Calculated properties

Sc$_{4}$Te$_{5}$Se in C2/m, #12, (1 0 0) slab, ScTe$_{2}$ termination above Sc$_{2}$TeSe by r2SCAN+rVV10 → outward relaxation of surface Te atoms relative to the slab center 0.06 angstrom, outward relaxation of surface Sc atoms relative to the slab center -0.24 angstrom
cristobalite-type GeO$_{2}$ in P4$_{1}$2$_{1}$2, #92, (1 0 1) slab, O termination above O and Ge by DFT-r2SCAN → outward relaxation of surface O atoms relative to the slab center -0.98 angstrom